Computed values

| formula | space group | theory | CIELAB lightness L* | a* | CIELAB b* (+ yellow, − blue) | metric chroma C*_ab |
|---|---|---|---|---|---|---|
| Al5 Hf1 Ni2 | I4/mmm | DFT (r2SCAN) | 76 | 0.00 | 3 | 3 |
| HfPd2Au6 | C2/m | DFT (r2SCAN) | 78 | 0.00 | 0.00 | 0.00 |
| KCuTeSe3 | P21/m | r2SCAN+rVV10 | 72 | -4 | 1 | 4 |
| Cu2 Ir3 Sr1 | P6/mmm | DFT (r2SCAN) | 84 | 0.00 | 1 | 1 |